Simulation summary

DD-RSH-CAM gives an Ag-for-Ge substitution in α-quartz germanium(IV) oxide [P3$_{1}$21, #152] a shortest Ag–O bond length, q = -2 of 2.03 angstrom, a silver displacement from the lattice site in the -2 charge state of 0.28 angstrom, a shortest Ag–O bond length, q = -3 of 2.23 angstrom and a silver displacement from the lattice site in the -3 charge state of 0.37 angstrom.